Computed values

According to r2SCAN ΔSCF on r2SCAN+rVV10 geometries, a C atom (in C6H20HfLaN3O2; bonded to 3 H, N and La) of the adsorbed product of the step La-O-H* + Hf(NMe2)4 → La-O-Hf(NMe2)3* + HNMe2 (earlier: LaCp3 binds at O-H and loses Cp as CpH, then H2O replaces the grafted group's Cp with OH, releasing CpH (twice)) on α-cristobalite SiO2(101) with 4.9 single silanols per nm² (coverage 0.61 per nm²) (remark: not checked against measurements; the product may have lower forms; less sure, as electrons probably drifted into a level that the hole pulls down) has a core-level C 1s binding-energy shift (relative to C bonded to 3 H and N in gaseous Hf(NMe2)4) of 0.77 eV and a final-state (screening) part of the C 1s shift (relative to C bonded to 3 H and N in gaseous Hf(NMe2)4) of -0.59 eV.